r²SCAN+rVV10 run on α-cristobalite SiO2(101) with 4.9 single silanols per nm², band of the Si-O stretch of OH bonded to Si (mixed with the motion of the slab's own bonds; bend of OH bonded to Si; 5 modes per cell) at the reacting site before the step O-Hf(C5H5)(OH)2* + H2O → O-Hf(OH)3* + CpH (earlier: HfCp(NMe2)3 binds at O-H and loses NMe2 as HNMe2, then H2O replaces the grafted group's NMe2 with OH, releasing HNMe2 (twice)), 1.6 nm² cell (remark: not checked against measurements) finished: surface-normal component of the infrared intensity per cell = 280 km/mol